Calculated properties

compound & space group & method & E$_{ads}$ of CO (HSE06+D4) [eV] \\
\hline
AlAgTe$_{2}$(110) slab & I-42d & the study of adsorption in HSE06+D4 (starting from r²SCAN+rVV10's structures) & -0.60 \\
HgAg$_{2}$SiTeS$_{3}$(010) slab & Cm & the study of adsorption in HSE06+D4 (starting from r²SCAN+rVV10's structures) & -0.46 \\
GdAgNa$_{2}$Br$_{6}$(10-11) slab & R-3 & the study of adsorption in HSE06+D4 (starting from r²SCAN+rVV10's structures) & -0.347 \\
GaCa$_{3}$As$_{3}$(100) slab & Pnma & the study of adsorption in HSE06+D4 (starting from r²SCAN's structures) & -0.57 \\